Calculated properties

r²SCAN shifted to the HSE06 gap run on TiNpNaO₅ in #15 finished: refractive index at 589 nm nearly normal to the bc plane = 1.93, b-axis refractive index at 589 nm = 1.97, n at 589 nm along the indicatrix axis 8° from the crystallographic c axis = 2.09
r²SCAN + spin-orbit coupling run on TlBe2F5 in C2/c finished: r2SCAN band gap with spin-orbit coupling = 4.93 eV
r²SCAN+rVV10 shifted to the HSE06 gap run on C₆H₄CuN₆O₂ in #11 finished: optical absorption edge at 1 μm⁻¹ (direct transitions only) = 3.96 eV, theoretical E_onset − Eg = 0.05 eV, optical absorption edge at 10 μm⁻¹ (direct transitions only) = 4.03 eV, direct-transition absorption coefficient α(589 nm) = 0.00 per μm, limiting efficiency of a 0.5-micrometre-thick solar cell based on the direct absorption spectrum = 0.0 %
r²SCAN+rVV10 run on C₄H₆NiS₆ in #14 finished: mean net atomic charge of Ni from Bader analysis = 0.56 e, mean net atomic charge of C from Bader analysis = -0.30 e, mean net atomic charge of H from Bader analysis = 0.07 e, mean net atomic charge of S from Bader analysis = 0.04 e
r2SCAN meta-GGA run on Co₄YP₂ in #136 finished: net magnetization = 0.80 μ_B/atom
r²SCAN shifted to the HSE06 gap run on CrLiCs₂H₆ in #164 finished: ordinary-ray index of refraction at a wavelength of 589 nm = 1.74, real part of the refractive index for E ∥ c at 589 nm = 1.76
HSE06 hybrid DFT run on C₇H₅Cl₂NS in #14 finished: theoretical smallest direct gap = 3.82 eV, theoretical Eg^SOC = 3.79 eV
r2SCAN meta-GGA run on Rh₃Mg₉La in #12 finished: NN Mg–Rh separation = 2.69 Å, NN La–Mg separation = 3.25 Å
r²SCAN+rVV10 run on NaAgPbBr4 in Imma finished: volume per atom = 31.2 Å³/atom
r2SCAN meta-GGA run on NpCa₂N₃ in #12 finished: ⟨V_Bader⟩(Ca) = 12.3 Å³, ⟨V_Bader⟩(Np) = 16.1 Å³, ⟨V_Bader⟩(N) = 16.0 Å³
r2SCAN meta-GGA run on AgLiKPS₄ in #82 finished: volume per atom = 22.0 Å³/atom
r²SCAN+rVV10 run on Bi₃Sn in #166, Sn-119 Moessbauer spectrometry finished: δIS (Sn, rel. to CaSnO₃ or SnO₂) = 2.65 mm/s, quadrupole splitting (QS) at the Sn site = -0.20 mm/s, electric field gradient Vzz at Sn = 2.36 ×10²¹ V/m², (Vxx − Vyy)/Vzz at the Sn site = 0.00